Q: What does r2SCAN+U, scaled to measurement give for CaCd(SO4)2 in I-4m2?
A: The energy of Mn²⁺'s emission from r2SCAN+U is 2.63 eV.

Task: estimate the HSEsol result for Sr5O2(AsO3)(AsO4) in P1.
Answer: volume 16.6 Å³/atom

Q: What does r2SCANh give for Ag15Ge2P15N32 in P1?
A: The magnetic moment is 0.00 μB/atom.

Q: What does r2SCAN+rVV10 give for the (110) surface of Cs2Cd6Te7 in P42nm (remark: may be polar)?
A: The surface energy is 0.34 J/m2.

Task: estimate the r2SCAN meta-GGA result for H_i in Li2Y2Ge3 in Cmcm.
Answer: binding energy of one added H atom -0.18 eV, volume that one added H atom takes up 5.0 Å³ and change of the cell's net moment with one H atom added 0.00 μB

Task: estimate the r2SCAN meta-GGA result for Ti6Mo9CuZnGe4C12 in P3.
Answer: shear modulus 128 GPa and Young's modulus 325 GPa

Task: estimate the r2SCAN meta-GGA result for Zr3Al3N in Fd-3m.
Answer: elongation of the equilibrium shape 1, flatness of the equilibrium shape 1, share of the equilibrium shape on its main form of face 29 %, mean surface energy of the equilibrium shape 1.81 J/m², formation energy of a 5 nm particle -0.713 eV per atom and sphericity of the equilibrium shape 0.97

Q: What does r2SCAN meta-GGA give for the (10-12) surface plane of Al2Se3 in P61 (remark: perhaps lowered by a distortion)?
A: The surface energy is 0.42 J/m2.

Task: estimate the r2SCAN meta-GGA result for Mn5Al4Bi in P4/nmm.
Answer: bulk modulus 56 GPa

Task: estimate the r2SCANh result for Ti15Sn4MoO40 in P1.
Answer: formation energy -2.96 eV/atom

Task: estimate the r2SCAN+rVV10 result for CsSe4S5 in P-1.
Answer: bulk modulus 13 GPa

Q: What does r2SCAN meta-GGA give for La5YIr3 in Cm?
A: The formation energy is -0.68 eV/atom.